Calculated properties

r2SCAN+rVV10 run on β-Si3N4(0001) surface with OH and NH densities of 6.0 and 6.0 nm⁻², respectively, reaction O-H* + HfCp(OMe)3 → O-Hf(OMe)3* + CpH (HfCp(OMe)3 = (cyclopentadienyl)trimethoxohafnium), in-plane cell area 1.50 nm² (remark: not checked against measurements; the slab has a lower form) finished: reaction energy from the separated reactants to the adsorbed products = -0.88 eV, ΔE, separated reactants → separated products = -0.40 eV, reaction energy from the separated reactants to the separated products, with the surface annealed = -0.52 eV, energy of desorption of the volatile product = 0.48 eV
r2SCAN+rVV10//rev-vdW-DF2 run on the reaction CH* → C* + H* on Al-terminated γ-TiAl(110) (remark: not checked against measurements; the slab's lower magnetic state isn't used) finished: ΔE_rxn (species adsorbed separately) = -0.05 eV